An O atom (bonded to 4 Zn; 3.19 Å from the defect) at an O vacancy holding one H (charge -1; as H on metal; the missing O was bonded to 3 In and 1 Zn; nearest metals Zn at 1.5 Å, Zn at 1.7 Å, Zn at 1.8 Å, Zn at 2.4 Å and Zn at 3.2 Å) in amorphous InGaZnO₄ was studied in r2SCAN (remark: such values missed their lab check; a learned potential made the glass; metals trap two of the electrons, and in HSE06 such forms are almost never as stable as charge +1; includes a lasting rearrangement of the glass), where its ¹⁷O QCC (C_Q) equals 0.93 MHz and its quadrupole asymmetry parameter η equals 0.70.